DFT results

## InAlPSb in #156, with the lattice vectors of InAlAsSb
DFT (r2SCAN) results
calculated band gap: 0.25 eV

## zinc silicon nitride in #166, (11-20) plane strained biaxially by -1%
DFT (PBEsol) results
bulk modulus K: 271 GPa

## ZnO in F-43m, at 6 GPa
DFT (PBEsol) results
a-axis lattice constant: 4.494 Å
calculated density: 5.955 g/cm³
⟨d<sub>NN</sub>⟩: 1.946 Å
d<sub>min</sub>(Zn–first shell): 1.946 Å
longest Zn–X distance (X = first-shell neighbor): 1.946 Å
relative volume variation: -3.678 %
experiment: ZnO (zinc-blende, F-43m) at ambient pressure: a = 4.47 Å; ZnO (zincite, P63mc) at ambient pressure: density 5.606 g/cm³

## tantalum trialuminide in #123
PET-OMAD-S (machine-learned potential) results
Hill shear modulus: 35.38 GPa
E<sub>Hill</sub>: 95.60 GPa
Hill-averaged Poisson ratio: 0.351
isotropic aggregate V<sub>P</sub>: 4.811 km/s
shear sound speed (polycrystalline): 2.305 km/s
Debye characteristic temperature from elastic data: 304.2 K